Relaxed structures from a DFT study of As on Ga's site at the Ga core of the perfect 60° dislocation in GaP (F-43m)

They can include metastable forms and reference structures, such as a clean host or a free molecule. Learned potentials proposed many of the starting structures, and made any amorphous part.

The defect in the dipole's cell (AsGa287P288, charge -2), relaxed in r2SCAN:
576
Lattice="18.2202 -18.9769 -0.8794 21.7806 18.9769 0.4988 0 0 15.4207" pbc="T T T"
P 23.895 -0.391 -0.164
P 22.13 -3.552 0.008
Ga 17.616 -2.77 -0.011
Ga 24.352 -2.734 0.008
P 20.068 -6.717 0.145
Ga 22.288 -5.92 0.125
P 15.466 -3.612 0.069
P 29.178 -3.279 0.143
P 19.857 -16.202 0.178
Ga 15.484 -15.428 0.224
Ga 22.142 -15.405 0.183
P 22.298 -13.032 0.213
Ga 17.854 -12.252 0.237
Ga 24.571 -12.268 0.233
P 17.902 -9.889 0.242
P 24.622 -9.87 0.211
Ga 20.118 -9.084 0.201
P 26.883 -6.632 0.185
Ga 15.628 -5.961 0.202
Ga 29.139 -5.732 0.238
P 15.64 -13.066 0.293
Ga 26.877 -9.055 0.251
P 10.665 -0.661 0.264
Ga 13.51 -9.139 0.356
P 13.463 -6.806 0.359
Ga 11.188 -2.931 0.383
Ga 31.636 -2.638 0.398
P 32.239 -0.32 0.416
P 11.314 -9.923 0.483
Ga 9.106 -6.134 0.587
P 38.925 -0.422 0.597
Ga 34.555 0.406 0.553
P 6.883 -6.782 0.696
P 9.098 -3.844 0.704
Ga 4.988 -2.745 0.838
P 35.044 2.746 0.775
Ga 33.091 6.733 0.92
P 5.53 -0.425 1.026
Ga 7.876 0.301 1.04
Ga 1.192 0.427 0.991
Ga 30.892 3.748 0.961
P 30.864 6.06 1.04
P 8.491 2.636 1.105
Ga 28.662 9.88 1.134
Ga 10.911 3.325 1.233
P 10.879 5.782 1.213
P 13.132 9.09 1.229
Ga 13.125 6.666 1.286
Ga 26.467 6.857 1.261
P 19.874 9.078 1.338
P 26.443 9.173 1.251
Ga 15.391 9.876 1.296
Ga 22.091 9.885 1.322
P 22.148 12.248 1.334
P 15.458 12.263 1.28
Ga 17.728 13.033 1.334
Ga 24.361 13.076 1.306
P 15.623 2.729 1.423
P 28.737 2.977 1.438
Ga 24.467 3.596 1.444
P 17.694 5.913 1.372
P 24.325 5.952 1.353
Ga 19.913 6.71 1.38
P 17.934 15.398 1.373
P 24.539 15.432 1.369
Ga 20.215 16.214 1.397
P 13.863 -0.511 1.502
P 22.31 2.757 1.499
Ga 17.841 3.542 1.46
Ga 16.012 0.37 1.605
P 20.514 -0.421 1.693
Ga 22.683 0.406 1.688
P 27.253 -0.298 1.781
P 18.757 -3.572 1.938
Ga 20.946 -2.767 1.905
P 25.599 -3.468 1.982
Ga 14.347 -2.812 1.978
Ga 27.887 -2.633 2.028
P 16.535 -16.231 2.138
Ga 18.779 -15.404 2.112
Ga 21.189 -12.238 2.14
P 21.244 -9.865 2.13
Ga 23.487 -9.072 2.129
P 16.741 -6.746 2.129
P 23.458 -6.687 2.068
Ga 18.931 -5.932 2.064
Ga 25.7 -5.861 2.091
P 18.948 -13.038 2.157
Ga 14.58 -12.256 2.236
P 27.998 -9.905 2.197
Ga 16.799 -9.1 2.174
P 30.269 -6.606 2.198
P 14.604 -9.912 2.269
Ga 12.37 -6.038 2.302
Ga 32.565 -5.885 2.317
P 12.257 -3.717 2.288
P 32.735 -3.505 2.334
Ga 10.221 -9.166 2.432
Ga 35.077 -2.753 2.419
Ga 31.539 0.631 2.405
P 10.2 -6.859 2.488
P 35.596 -0.419 2.481
Ga 37.876 0.399 2.518
As 29.079 0.914 2.494
Ga 5.844 -5.967 2.649
P 5.935 -3.628 2.742
Ga 8.147 -2.971 2.672
Ga 34.085 3.613 2.737
P 34.158 5.949 2.827
P 2.228 -0.391 2.912
P 31.877 2.926 2.871
P 8.767 -0.703 2.994
Ga 4.513 0.417 2.951
P 5.015 2.758 2.988
Ga 7.365 3.482 3.026
P 7.466 5.88 3.047
Ga 29.783 6.831 2.992
P 29.768 9.144 3.038
Ga 9.751 6.638 3.119
Ga 12.01 9.939 3.136
P 12.171 2.614 3.2
P 14.301 5.889 3.237
P 27.56 6.165 3.184
P 16.521 9.075 3.235
P 23.181 9.095 3.249
Ga 25.371 9.925 3.201
P 25.409 12.266 3.222
Ga 12.62 0.242 3.319
Ga 14.408 3.498 3.309
Ga 27.607 3.876 3.281
P 21.035 5.922 3.318
Ga 16.543 6.694 3.283
Ga 23.228 6.737 3.282
Ga 18.761 9.866 3.262
P 18.83 12.235 3.261
Ga 21.069 13.043 3.268
P 21.272 15.406 3.316
Ga 23.516 16.249 3.308
P 19.002 2.749 3.416
P 25.571 2.795 3.374
Ga 21.193 3.558 3.413
P 17.194 -0.425 3.579
Ga 19.371 0.394 3.589
Ga 25.949 0.44 3.627
P 23.809 -0.413 3.654
Ga 17.619 -2.767 3.845
P 15.469 -3.607 3.924
P 22.122 -3.561 3.861
Ga 24.341 -2.745 3.873
P 19.855 -16.203 4.031
Ga 22.142 -15.406 4.037
P 20.065 -6.72 3.999
P 26.886 -6.631 4.043
Ga 22.284 -5.926 3.981
P 29.194 -3.281 4.024
Ga 15.491 -15.426 4.084
P 15.642 -13.065 4.15
P 22.298 -13.032 4.067
Ga 17.855 -12.251 4.093
Ga 24.571 -12.267 4.087
P 17.9 -9.889 4.097
P 24.623 -9.869 4.067
Ga 20.116 -9.086 4.055
Ga 26.878 -9.055 4.105
Ga 15.632 -5.955 4.057
Ga 29.145 -5.74 4.101
P 10.664 -0.663 4.12
Ga 13.519 -9.126 4.212
P 13.468 -6.797 4.214
Ga 11.187 -2.932 4.237
P 11.325 -9.9 4.338
Ga 31.67 -2.638 4.258
Ga 9.105 -6.136 4.444
P 38.92 -0.419 4.439
P 32.325 -0.333 4.372
Ga 34.61 0.402 4.434
P 6.883 -6.786 4.553
P 9.097 -3.846 4.56
P 35.056 2.745 4.645
Ga 4.988 -2.743 4.694
Ga 1.19 0.426 4.839
Ga 33.109 6.761 4.779
P 5.531 -0.424 4.883
Ga 7.876 0.301 4.896
Ga 30.871 3.815 4.857
P 30.886 6.114 4.891
P 8.491 2.636 4.96
Ga 28.663 9.874 4.995
Ga 10.912 3.325 5.089
P 10.88 5.781 5.068
Ga 13.126 6.665 5.141
P 13.133 9.089 5.085
P 26.449 9.151 5.122
P 15.459 12.262 5.133
Ga 29.052 0.923 5.247
P 28.676 3.19 5.192
P 17.692 5.913 5.228
P 24.329 5.946 5.21
Ga 19.911 6.711 5.236
Ga 26.483 6.826 5.158
P 19.873 9.078 5.194
Ga 15.392 9.875 5.15
Ga 22.089 9.886 5.18
P 22.148 12.249 5.19
Ga 17.729 13.034 5.187
Ga 24.359 13.082 5.159
P 17.933 15.401 5.225
P 24.539 15.436 5.224
Ga 20.215 16.215 5.25
P 15.621 2.729 5.278
Ga 17.838 3.542 5.317
Ga 24.479 3.588 5.298
P 13.861 -0.512 5.356
P 22.318 2.754 5.359
Ga 16.01 0.369 5.458
P 20.529 -0.418 5.557
P 27.145 -0.311 5.572
Ga 22.705 0.405 5.569
P 18.759 -3.571 5.793
P 25.583 -3.493 5.838
Ga 14.346 -2.812 5.833
Ga 20.949 -2.765 5.763
P 23.45 -6.698 5.923
Ga 18.933 -5.931 5.919
Ga 25.689 -5.873 5.95
Ga 27.842 -2.605 5.872
P 16.543 -16.231 5.995
Ga 18.783 -15.403 5.967
P 18.949 -13.038 6.012
Ga 21.189 -12.24 5.996
P 21.241 -9.868 5.985
Ga 16.799 -9.099 6.03
Ga 23.483 -9.078 5.985
P 16.742 -6.745 5.984
Ga 14.577 -12.256 6.094
P 14.606 -9.912 6.124
P 27.996 -9.907 6.052
P 30.27 -6.61 6.058
P 12.256 -3.717 6.144
Ga 12.369 -6.038 6.159
Ga 32.566 -5.891 6.172
P 32.739 -3.517 6.197
Ga 10.22 -9.169 6.292
P 10.2 -6.86 6.345
Ga 35.08 -2.759 6.277
P 35.638 -0.431 6.346
Ga 31.261 0.657 6.266
Ga 37.899 0.398 6.375
Ga 5.845 -5.965 6.504
Ga 8.148 -2.969 6.527
P 5.936 -3.626 6.597
Ga 34.051 3.611 6.594
P 31.855 2.914 6.722
P 34.156 5.949 6.682
P 8.769 -0.702 6.85
P 2.221 -0.391 6.766
Ga 4.508 0.417 6.806
P 5.012 2.758 6.843
Ga 7.364 3.481 6.881
P 7.465 5.88 6.902
Ga 29.785 6.82 6.863
P 29.768 9.136 6.9
Ga 9.749 6.638 6.974
Ga 12.009 9.936 6.992
P 12.172 2.615 7.056
P 14.302 5.89 7.094
P 27.585 6.087 7.076
Ga 16.544 6.696 7.14
Ga 23.227 6.732 7.138
P 16.52 9.077 7.091
P 23.181 9.093 7.103
Ga 18.761 9.867 7.118
Ga 25.365 9.94 7.05
P 18.829 12.237 7.117
P 25.407 12.276 7.074
Ga 21.068 13.045 7.124
Ga 12.622 0.243 7.176
P 25.573 2.805 7.239
Ga 14.409 3.498 7.165
Ga 27.664 3.764 7.208
P 21.033 5.922 7.172
P 21.27 15.408 7.172
Ga 23.515 16.247 7.165
P 19.001 2.749 7.27
Ga 21.193 3.559 7.267
P 17.187 -0.427 7.431
Ga 19.362 0.392 7.44
P 23.885 -0.393 7.523
Ga 26.052 0.482 7.502
P 22.126 -3.555 7.717
Ga 17.617 -2.769 7.699
Ga 24.347 -2.737 7.731
Ga 22.285 -5.923 7.836
P 15.467 -3.61 7.779
P 19.855 -16.202 7.888
Ga 15.483 -15.429 7.934
Ga 22.141 -15.406 7.893
P 22.297 -13.033 7.923
Ga 17.855 -12.252 7.947
Ga 24.57 -12.269 7.943
P 24.621 -9.873 7.922
Ga 20.117 -9.085 7.911
P 20.066 -6.719 7.854
P 26.881 -6.636 7.899
Ga 15.63 -5.959 7.912
P 29.176 -3.276 7.865
P 15.642 -13.066 8.004
P 17.901 -9.889 7.952
Ga 26.876 -9.056 7.961
Ga 29.136 -5.726 7.952
P 10.665 -0.66 7.976
Ga 13.514 -9.134 8.067
P 13.466 -6.802 8.069
Ga 11.188 -2.93 8.094
Ga 31.649 -2.628 8.103
P 32.303 -0.334 8.132
P 11.319 -9.916 8.194
Ga 9.106 -6.133 8.299
P 38.924 -0.42 8.303
Ga 34.582 0.4 8.257
P 6.883 -6.781 8.408
P 9.099 -3.844 8.415
Ga 4.987 -2.745 8.55
P 35.049 2.745 8.491
Ga 33.094 6.741 8.637
P 5.528 -0.425 8.738
Ga 1.19 0.427 8.698
Ga 30.851 3.748 8.716
Ga 7.874 0.3 8.752
P 8.49 2.636 8.815
P 30.876 6.064 8.753
Ga 28.663 9.88 8.849
Ga 10.911 3.325 8.944
P 10.879 5.782 8.924
P 13.132 9.091 8.942
Ga 13.125 6.667 8.997
Ga 26.472 6.856 8.984
P 19.875 9.078 9.05
P 26.444 9.173 8.964
Ga 15.391 9.878 9.007
Ga 22.091 9.885 9.035
P 22.148 12.249 9.046
P 15.457 12.264 8.993
Ga 17.727 13.035 9.043
Ga 24.362 13.075 9.02
P 15.624 2.729 9.135
P 28.73 2.933 9.09
P 17.695 5.913 9.084
P 24.33 5.946 9.063
Ga 19.914 6.71 9.093
P 17.933 15.4 9.085
P 24.538 15.431 9.081
Ga 20.214 16.216 9.106
P 13.866 -0.511 9.213
P 22.314 2.755 9.21
Ga 17.842 3.541 9.173
Ga 24.478 3.584 9.162
Ga 16.016 0.37 9.316
P 20.52 -0.421 9.399
Ga 22.692 0.403 9.398
P 27.2 -0.328 9.463
P 18.756 -3.572 9.647
Ga 20.946 -2.767 9.616
P 25.575 -3.507 9.694
Ga 14.348 -2.812 9.689
Ga 27.833 -2.614 9.724
P 16.534 -16.232 9.849
Ga 18.776 -15.406 9.822
P 21.238 -9.872 9.841
Ga 23.479 -9.083 9.84
P 16.742 -6.744 9.839
P 23.444 -6.705 9.778
Ga 18.931 -5.932 9.774
Ga 25.68 -5.88 9.804
P 18.946 -13.041 9.868
Ga 14.582 -12.253 9.948
Ga 21.186 -12.243 9.851
P 27.997 -9.905 9.907
Ga 16.8 -9.098 9.885
P 30.266 -6.599 9.911
P 14.608 -9.909 9.979
Ga 12.37 -6.037 10.013
Ga 32.561 -5.876 10.028
P 12.259 -3.716 9.999
P 32.731 -3.499 10.048
Ga 10.221 -9.166 10.143
Ga 35.072 -2.748 10.129
Ga 31.434 0.579 10.113
P 10.202 -6.858 10.199
P 35.605 -0.418 10.194
Ga 37.875 0.398 10.228
Ga 29.091 0.793 10.154
Ga 5.844 -5.968 10.361
Ga 8.147 -2.971 10.383
P 5.935 -3.628 10.453
Ga 34.065 3.616 10.451
P 34.166 5.953 10.537
P 2.22 -0.389 10.624
P 31.893 2.891 10.577
P 8.767 -0.704 10.705
Ga 4.508 0.417 10.662
P 5.013 2.758 10.698
Ga 7.364 3.482 10.737
Ga 29.783 6.825 10.701
P 7.465 5.88 10.758
Ga 9.75 6.639 10.83
P 29.77 9.141 10.75
Ga 12.008 9.945 10.847
P 12.171 2.614 10.911
Ga 27.653 3.841 10.94
P 14.301 5.89 10.948
P 27.568 6.142 10.897
P 16.52 9.077 10.946
Ga 25.375 9.919 10.917
P 25.411 12.262 10.936
Ga 12.62 0.241 11.03
Ga 14.409 3.498 11.02
P 21.039 5.92 11.029
Ga 16.542 6.696 10.994
Ga 23.234 6.735 10.99
P 23.183 9.093 10.96
Ga 18.76 9.868 10.973
P 18.827 12.238 10.972
Ga 21.067 13.045 10.979
P 21.269 15.409 11.028
Ga 23.512 16.25 11.019
P 19.005 2.749 11.128
P 25.593 2.782 11.078
Ga 21.198 3.555 11.122
P 17.2 -0.424 11.291
Ga 19.38 0.393 11.3
Ga 25.965 0.41 11.319
P 23.804 -0.414 11.367
P 15.47 -3.607 11.635
P 22.116 -3.566 11.572
Ga 17.62 -2.767 11.555
Ga 24.333 -2.747 11.577
P 19.852 -16.203 11.743
Ga 22.139 -15.407 11.748
P 20.061 -6.723 11.71
Ga 22.279 -5.929 11.691
P 29.181 -3.262 11.72
Ga 15.486 -15.428 11.795
P 22.297 -13.033 11.778
Ga 17.853 -12.253 11.804
Ga 24.57 -12.268 11.798
P 17.899 -9.891 11.808
P 24.622 -9.872 11.777
Ga 20.114 -9.088 11.766
Ga 26.877 -9.054 11.816
P 26.883 -6.634 11.753
Ga 15.632 -5.956 11.767
Ga 29.138 -5.714 11.809
P 10.664 -0.663 11.83
P 15.642 -13.067 11.861
Ga 13.518 -9.128 11.922
P 13.468 -6.798 11.924
Ga 11.187 -2.933 11.948
P 11.323 -9.905 12.047
Ga 31.67 -2.6 11.966
P 32.349 -0.318 12.085
Ga 34.6 0.394 12.146
Ga 9.105 -6.138 12.154
P 38.909 -0.417 12.157
P 6.883 -6.789 12.264
P 9.098 -3.847 12.27
Ga 4.987 -2.743 12.404
P 35.057 2.741 12.351
Ga 30.876 3.785 12.535
Ga 33.103 6.755 12.484
P 5.529 -0.424 12.593
Ga 7.875 0.302 12.606
Ga 1.181 0.427 12.554
P 30.884 6.092 12.597
Ga 29.061 0.831 12.686
P 8.49 2.636 12.67
Ga 28.664 9.87 12.704
Ga 10.912 3.326 12.799
P 10.879 5.782 12.779
P 13.132 9.092 12.795
P 26.455 9.135 12.837
P 15.455 12.268 12.845
P 28.694 3.115 12.866
P 17.693 5.912 12.937
P 24.334 5.943 12.92
Ga 13.125 6.667 12.851
Ga 19.912 6.711 12.944
Ga 26.496 6.804 12.865
P 19.873 9.078 12.903
Ga 15.39 9.88 12.861
Ga 22.089 9.886 12.889
P 22.147 12.25 12.9
Ga 17.725 13.038 12.898
Ga 24.359 13.082 12.869
P 17.927 15.404 12.937
P 24.537 15.436 12.934
P 15.621 2.728 12.989
Ga 17.839 3.541 13.026
Ga 24.491 3.585 12.98
Ga 20.209 16.217 12.962
P 13.863 -0.513 13.066
P 22.327 2.753 13.069
Ga 16.012 0.369 13.168
P 20.535 -0.417 13.275
P 27.144 -0.305 13.298
Ga 22.713 0.404 13.278
P 18.759 -3.571 13.505
P 25.578 -3.498 13.542
Ga 14.346 -2.814 13.543
Ga 20.949 -2.766 13.473
P 23.447 -6.701 13.633
Ga 18.932 -5.932 13.63
Ga 27.826 -2.584 13.565
P 16.541 -16.232 13.707
Ga 18.781 -15.404 13.68
P 18.948 -13.04 13.723
Ga 21.188 -12.241 13.706
P 21.24 -9.87 13.696
Ga 16.798 -9.1 13.741
Ga 23.481 -9.08 13.694
P 16.742 -6.746 13.695
Ga 25.684 -5.874 13.654
Ga 14.574 -12.259 13.802
P 14.604 -9.914 13.834
P 27.997 -9.905 13.763
P 30.269 -6.605 13.762
Ga 12.368 -6.04 13.868
Ga 32.563 -5.883 13.885
P 12.256 -3.719 13.854
P 32.732 -3.509 13.908
Ga 31.154 0.633 13.941
Ga 10.218 -9.173 13.999
Ga 35.073 -2.757 13.99
P 10.199 -6.864 14.055
P 35.622 -0.428 14.072
Ga 37.886 0.397 14.1
Ga 5.844 -5.965 14.213
Ga 8.148 -2.97 14.237
P 5.936 -3.626 14.306
Ga 34.041 3.606 14.292
P 31.853 2.88 14.413
P 34.153 5.944 14.389
P 2.219 -0.39 14.477
Ga 4.507 0.417 14.517
P 8.769 -0.702 14.559
P 5.012 2.758 14.553
Ga 7.364 3.481 14.592
P 7.465 5.88 14.613
Ga 29.785 6.812 14.556
P 29.766 9.128 14.609
Ga 9.749 6.639 14.685
Ga 12.009 9.941 14.701
P 12.172 2.614 14.766
Ga 27.671 3.715 14.831
P 14.302 5.89 14.803
P 27.596 6.054 14.799
Ga 16.543 6.696 14.848
Ga 23.226 6.732 14.841
P 16.52 9.078 14.8
P 23.181 9.093 14.812
Ga 18.76 9.868 14.827
Ga 25.366 9.938 14.755
P 18.828 12.238 14.826
P 25.407 12.275 14.783
Ga 21.067 13.045 14.833
Ga 12.622 0.242 14.885
P 25.568 2.811 14.949
Ga 14.409 3.498 14.874
P 21.032 5.922 14.88
P 21.269 15.408 14.881
Ga 23.513 16.248 14.875
P 19.002 2.748 14.98
Ga 21.194 3.559 14.97
P 17.186 -0.428 15.143
Ga 19.36 0.392 15.151
Ga 26.055 0.499 15.169
